Ba6HfO8 (barium hafnium oxide) [Fm-3m, No. 225] by DFT-r2SCAN → bulk elastic modulus 80 GPa